Q: What does PBEsol+SOC give for a (111) film of PdCd3 (about 7 Å thick)?
A: The density of states within about 0.2 eV of the Fermi energy is 0.446 states/eV per atom.

Q: What does PBEsol give for P substituting for S (next to 3 Ta) in TaWS4 (P-6m2) (1 in 16) (remark: doubtful: it includes the strain energy of another functional's geometry)?
A: The ΔE_sub is 2.21 eV.

Task: estimate the PBE result for In7Mo (Im-3m) (remark: not the ground state).
Answer: bulk modulus K 48 GPa

Task: estimate the PBE+D4 result for P substituting for S in a sheet of In6TeSe3S2 (1 in 6) (remark: doubtful).
Answer: ionisation energy 5.79 eV

Task: estimate the PBE result for a (100) slab of SrBiO2Br (Cmcm) (film thickness 5.9 Å).
Answer: avg. NN distance rNN 2.419 Å, slab thickness between the outermost nuclei 9.015 Å and shortest interatomic distance d_min 2.083 Å

Task: estimate the r2SCAN result for a sheet of SiAs.
Answer: average electron effective mass 0.24 m₀

Task: estimate the PET-OMAD-S+D3(BJ) (machine-learned potential) result for SiGeS2Se2 (P1).
Answer: bulk modulus K 26 GPa

Q: What does BLYP give for HfVO4 (Cmmm)?
A: The density of states within about 0.4 eV of the Fermi energy is 0.400 states/eV per atom, the spin polarization near EF is 99.05 % and the largest atomic spin magnetic moment is 1.002 Bohr magnetons.

Task: estimate the r²SCAN+rVV10 result for Sr2PbMgNb2O9 (P-3m1) (remark: doubtful).
Answer: average electron effective mass 0.76 m₀

Task: estimate the LDA result for Ti6Ir7Al16 (Fm-3m) (remark: doubtful: it includes the strain energy of another functional's geometry).
Answer: ΔHf -0.74 eV per atom

Task: estimate the LDA result for the (010) surface of W3Re (Immm) (8.9 Å film).
Answer: WF 5.21 eV

Task: estimate the PBE result for NbSiAs (P4/nmm).
Answer: ΔHf -0.60 eV per atom

Task: estimate the MS2 result for Cs2TeSe4 (C2/m) (remark: doubtful: it includes the strain energy of another functional's geometry).
Answer: ΔHf -0.72 eV per atom

Q: What does r2SCAN give for a (110) slab of InAl2N3 (Cmc21) (film thickness 4.9 Å)?
A: The EA is 3.79 eV.

Task: estimate the PBEsol result for a (010) slab of Sr2PbO4-type Cd2SnO4 (film thickness 14.9 Å).
Answer: EA 5.41 eV

Q: What does SevenNet-0 (machine-learned potential) give for As replacing Ge (As_Ge) in Ca4SiGe (P4/mmm) (1 out of 4)?
A: The ΔE_sub is -1.49 eV.